GeSb2Se4, atomically thin sheet by r2SCAN+rVV10 (remark: doubtful) => ionization energy 4.9 eV
AsBrZr, atomically thin sheet, biaxial in-plane strain ε = +1% by HSE06 (remark: doubtful) => ionization energy 6.8 eV
BiSbSeTe2, sheet, +2% biaxial strain in its plane by WC => ionization energy 4.6 eV
ordered In0.75Ga0.25S, atomically thin sheet, at the lattice parameters of In3GaSe4 by HSE06@PBE (remark: doubtful) => ionization energy 6.7 eV
Sc2SeTe2, atomically thin sheet, in-plane uniaxial ε = +2.4%, ⊥ shortest lattice translation by HSE06 => ionization energy 5.7 eV
GaTe, sheet by PBE+D3(BJ) => ionization energy 5.3 eV
ordered W0.5Mo0.5S2, atomically thin sheet, biaxial in-plane strain ε = +1.5% by PBE => ionization energy 5.8 eV
HfSe6Sn2, atomically thin sheet, biaxial in-plane strain ε = +1.5% by revPBE => ionization energy 5.8 eV
ordered InSe0.5S0.5, atomically thin sheet by PBEsol (remark: doubtful) => ionization energy 6.3 eV
GeS, sheet, +0.75% biaxial strain in its plane by HSE06@PBE => ionization energy 5.6 eV
ordered MoS0.5Se1.5, atomically thin sheet, +1.6% uniaxial strain along the shortest lattice vector by HSE06@PBE (remark: doubtful) => ionization energy 5.4 eV
hafnium disulfide, atomically thin sheet by r2SCAN => ionization energy 6.7 eV